Computed values

crystal  case  method  remark  result
amorphous In-Ga-Zn oxide (In:Ga:Zn = 3:1:2)  O atom (bonded to 2 In and 1 Zn; 3.77 Å from the defect) at interstitial H (charge -1; as H on metal; nearest metals Zn at 1.7 Å, Ga at 1.8 Å, In at 2.6 Å, Ga at 3.2 Å and Zn at 3.2 Å)  HSE06 on r2SCAN geometries  such values missed their lab check; a learned potential made the glass; usually not the lowest form at this charge  ¹⁷O quadrupolar coupling constant C_Q 4.40 MHz
amorphous phase of InGaZnO₄ (3 K/ps quench)  O atom (bonded to 2 In and 1 Zn at 1.96 to 2.07 Å), quenched structure 4, no defects  LAK on r2SCAN geometries  such values missed their lab check; a learned potential made the glass  ¹⁷O quadrupolar coupling constant C_Q 4.01 MHz
amorphous indium gallium zinc oxide with an atomic ratio of In:Ga:Zn = 2:1:2  O atom (bonded to 2 In, 1 Ga and 1 Zn at 1.82 to 2.36 Å), quenched structure 2, no defects  r2SCAN meta-GGA  such values missed their lab check; a learned potential made the glass  ¹⁷O quadrupolar coupling constant C_Q 2.56 MHz; asymmetry parameter of the nuclear quadrupole interaction 0.60
amorphous indium gallium zinc oxide with an atomic ratio of In:Ga:Zn = 2:2:1  O atom (bonded to 1 In and 2 Ga at 1.88 to 2.19 Å), quenched structure 6, no defects  r2SCAN with semicore states  such values missed their lab check; a learned potential made the glass  ¹⁷O quadrupolar coupling constant C_Q 3.54 MHz
amorphous indium gallium zinc oxide with an atomic ratio of In:Ga:Zn = 2:1:1  O atom (bonded to 4 In; 3.07 Å from the defect) at interstitial H (charge -1; as H on metal; nearest metals Zn at 1.5 Å, Ga at 2.1 Å, In at 2.6 Å, In at 3.2 Å and Ga at 3.5 Å)  LAK on r2SCAN geometries  such values missed their lab check; a learned potential made the glass; usually not the lowest form at this charge  ¹⁷O quadrupolar coupling constant C_Q 2.15 MHz
amorphous indium gallium zinc oxide with an atomic ratio of In:Ga:Zn = 5:1:6  O atom (bonded to 4 In; 3.40 Å from the defect) at an O vacancy holding one H (charge -1; as H on metal; the missing O was bonded to 4 In; nearest metals In at 1.7 Å, In at 2.2 Å, In at 2.3 Å, In at 2.6 Å and In at 3.7 Å)  HSE06 on r2SCAN geometries  such values missed their lab check; a learned potential made the glass; it may ionize in a larger cell; metals trap two of the electrons, and in HSE06 such forms are almost never as stable as charge +1  ¹⁷O quadrupolar coupling constant C_Q -1.51 MHz
amorphous indium gallium zinc oxide with an atomic ratio of In:Ga:Zn = 1:3:2  O atom (bonded to 1 In and 2 Ga; 3.65 Å from the defect) at interstitial H (charge +1; as a hydroxyl; nearest metals Ga at 2.5 Å, In at 2.6 Å, Zn at 2.7 Å, Ga at 2.9 Å and Ga at 3.3 Å)  r2SCAN meta-GGA  such values missed their lab check; a learned potential made the glass  ¹⁷O quadrupolar coupling constant C_Q 4.60 MHz; asymmetry parameter of the nuclear quadrupole interaction 0.71
amorphous indium gallium zinc oxide with an atomic ratio of In:Ga:Zn = 2:3:1  O atom (bonded to 1 In and 2 Ga; 2.75 Å from the defect) at interstitial H (charge -1; as a hydroxyl; nearest metals Ga at 2.5 Å, Ga at 2.6 Å, Ga at 2.6 Å, In at 2.9 Å and In at 2.9 Å)  LAK on r2SCAN geometries  such values missed their lab check; a learned potential made the glass; it may ionize in a larger cell; metals trap two of the electrons, and in HSE06 such forms are almost never as stable as charge +1  ¹⁷O quadrupolar coupling constant C_Q 4.74 MHz
amorphous In-Ga-Zn oxide (In:Ga:Zn = 1:1:2)  O atom (bonded to 2 In and 2 Zn at 1.96 to 2.29 Å), defect-free, quenched sample 5  r2SCAN meta-GGA  such values missed their lab check; a learned potential made the glass  ¹⁷O quadrupolar coupling constant C_Q 1.36 MHz; asymmetry parameter of the nuclear quadrupole interaction 0.83
amorphous oxide of In and Zn in the atomic ratio 1:1  O atom (of a hydroxyl; neighbours Zn at 2.06 Å (which has 4 O), In at 2.28 Å (6 O), In at 2.29 Å (6 O); H at 0.972 Å; 0.97 Å from the defect) at interstitial H (charge +1; as a hydroxyl; nearest metals Zn at 2.5 Å, In at 2.6 Å, In at 2.6 Å, Zn at 2.6 Å and Zn at 2.9 Å)  HSE06 on r2SCAN geometries  such values missed their lab check; a learned potential made the glass; includes a lasting rearrangement of the glass  ¹⁷O quadrupolar coupling constant C_Q -5.58 MHz; asymmetry parameter of the nuclear quadrupole interaction 0.33
amorphous indium gallium zinc oxide with an atomic ratio of In:Ga:Zn = 3:2:1  O atom (neighbours Ga at 1.83 Å (which has 4 O), In at 2.18 Å (5 O), In at 2.21 Å (5 O); 2.43 Å from the defect) at interstitial H (charge -1; as H on metal; nearest metals Ga at 1.6 Å, In at 2.5 Å, In at 2.7 Å, Ga at 3.2 Å and Ga at 3.3 Å)  HSE06 on r2SCAN geometries  such values missed their lab check; a learned potential made the glass; usually not the lowest form at this charge; includes a lasting rearrangement of the glass  ¹⁷O quadrupolar coupling constant C_Q 7.07 MHz; asymmetry parameter of the nuclear quadrupole interaction 0.27
amorphous indium gallium zinc oxide with an atomic ratio of In:Ga:Zn = 4:2:3  O atom (bonded to 1 In, 1 Ga and 1 Zn; to 2 In, 1 Ga and 1 Zn without the defect; 3.17 Å from the defect) at an O vacancy (charge +2; the missing O was bonded to 2 In and 1 Zn; nearest metals Zn at 2.0 Å, In at 2.4 Å, In at 2.6 Å, In at 3.1 Å and Zn at 3.1 Å)  r2SCAN meta-GGA  such values missed their lab check; a learned potential made the glass  ¹⁷O quadrupolar coupling constant C_Q 1.38 MHz; asymmetry parameter of the nuclear quadrupole interaction 0.13